anosovite-type Ta3N5(001) surface, film thickness 15.4 Å by GGA-PBEsol => mean NN distance 1.965 Å, separation of the film's two opposite outermost atomic planes 14.14 Å, shortest interatomic distance 1.842 Å
delta′-NbN (space group P63/mmc), (10-10) surface, 10.3 Å film by GGA-PBE => mean NN distance 2.169 Å, separation of the film's two opposite outermost atomic planes 9.075 Å, shortest interatomic distance 2.133 Å
SiAl2(10-10) surface (space group P-3m1, #164), film thickness 12.3 Å by GGA-PBE => mean NN distance 2.688 Å, separation of the film's two opposite outermost atomic planes 11.40 Å, shortest interatomic distance 2.631 Å
rock-salt NaF(001) surface (space group Fm-3m, #225), film thickness 9.4 Å by GGA-PBE => mean NN distance 2.341 Å, separation of the film's two opposite outermost atomic planes 7.067 Å, shortest interatomic distance 2.334 Å
MnPtSb (space group F-43m), (110) surface, 10.9 Å film by GGA-PBEsol => mean NN distance 2.606 Å, separation of the film's two opposite outermost atomic planes 9.054 Å, shortest interatomic distance 2.503 Å
fcc Ru(001) surface, film thickness 9.4 Å by GGA-PBEsol => mean NN distance 2.607 Å, separation of the film's two opposite outermost atomic planes 7.372 Å, shortest interatomic distance 2.592 Å
6R-CaSi2 (space group R-3m), (11-20) surface, 3.8 Å film by GGA-PBEsol => mean NN distance 2.500 Å, separation of the film's two opposite outermost atomic planes 2.114 Å, shortest interatomic distance 2.275 Å
Heusler TiCo2Sn (space group Fm-3m), (110) surface, 4.3 Å film by GGA-PBE => mean NN distance 2.370 Å, separation of the film's two opposite outermost atomic planes 2.718 Å, shortest interatomic distance 2.282 Å
BN (space group P-6m2, #187), 2D slab, 3L by rev-vdW-DF2 => mean NN distance 1.450 Å, thickness between the outermost atoms 6.569 Å, avg. interlayer spacing 3.284 Å
CdO (space group Fm-3m), (001) surface, 4.7 Å film by r²SCAN => mean NN distance 2.337 Å, separation of the film's two opposite outermost atomic planes 2.360 Å, shortest interatomic distance 2.337 Å
D0a TaNi3(100) surface, film thickness 6.3 Å by GGA-PBEsol => mean NN distance 2.478 Å, separation of the film's two opposite outermost atomic planes 4.175 Å, shortest interatomic distance 2.420 Å
PdTeSe (space group P3m1), (11-20) surface, 7.8 Å film by GGA-PBEsol => mean NN distance 2.553 Å, separation of the film's two opposite outermost atomic planes 6.214 Å, shortest interatomic distance 2.501 Å
BaSi(100) surface (space group Cmcm, #63), film thickness 7.4 Å by GGA-PBEsol => mean NN distance 2.872 Å, separation of the film's two opposite outermost atomic planes 4.784 Å, shortest interatomic distance 2.410 Å
monoclinic CoAs2(010) surface, film thickness 11.6 Å by GGA-PBEsol => mean NN distance 2.275 Å, separation of the film's two opposite outermost atomic planes 10.37 Å, shortest interatomic distance 2.197 Å
LiFeSSe(11-20) surface (space group P3m1, #156), film thickness 5.3 Å by LDA (remark: doubtful) => mean NN distance 2.214 Å, separation of the film's two opposite outermost atomic planes 4.752 Å, shortest interatomic distance 2.086 Å
cubic PtBi2(001) surface, film thickness 13.4 Å by GGA-PBEsol => mean NN distance 2.734 Å, separation of the film's two opposite outermost atomic planes 11.52 Å, shortest interatomic distance 2.726 Å